As on Si's site next to B on Si's site in α-quartz SiO2 (P3221) (charge +1, spin 1/2, about C1 symmetry, nucleus: Si with 4 O at 1.59 to 1.70 Å, 1.7 Å from the atom with the most spin) was studied in DD-PBE0 on HSE06 geometries (remark: HSE06, which gave the structure, may spread the hole too far), where its site spin magnetisation (Voronoi-cell integration) equals -0.004 electrons.